First-principles data

[PET-OMAD-S (machine-learned potential)] Na3PSe4 [P-421c]: heat of formation = -0.74 eV/atom
[r²SCAN+D4] GaAlN2 [Cm], neutral point defect V_Al (site 1 of 2), in-plane biaxial strain of -3.6%, (100) orientation (parent hexagonal {0001}), 32-atom simulation cell: M_tot per cell = 3 μ_B, maximum atom-resolved spin moment = 0.542 μ_B